Ba2Pt9Si5Sb (space group C2) by DFT (PBEsol) → volume per atom 20 Å^3/atom
BiLiO3 (space group R-3), (0001) face, slab: large by the study of adsorption in HSE06 (starting from r2SCAN's structures) → E_ads of OH (HSE06) 2.58 eV
GaN5O4TiZn6Zr (space group Cc) by HSE06 hybrid DFT → volume per atom 12 Å^3/atom
AlPtTa (space group Cmcm) by r2SCAN meta-GGA → magnetization M 0.0 μB per atom